formula  system  functional  remark  frequency of the soft mode polarized along a [cm⁻¹]  soft TO mode frequency for E ∥ b [cm⁻¹]  ω_soft (E ∥ c) [cm⁻¹]  relative weight of the soft mode in the phonon part of the permittivity (E ∥ a)  ratio of the soft-mode dielectric strength to the ionic permittivity along b  ratio of the soft-mode dielectric strength to the ionic permittivity along c
TiO2/GeO2 superlattice (rutile phase, (001) stacking)  C2/m phase, 7/1 cation-layer periodicity, no external stress, ideal rutile frame with a ≤ b  DFT (LDA)  the same calculation in r2SCAN+rVV10 missed its lab check; undoped rutile TiO2 comes out much too soft  60  60  109  0.16  0.16  0.48